Calculated properties

| Formula | System | Method | Length of the shortest W–F bond [Å] | Longest W–F bond length [Å] | Shortest tungsten–hydroxide bond length [Å] | Longest W–O(hydroxide) bond length [Å] |
|---|---|---|---|---|---|---|
| aqueous [WF3(OH)3]²⁻ | octahedral, triplet | B3LYP-D4/C-PCM with no outer waters | 2.041 | 2.054 | 1.994 | 2.020 |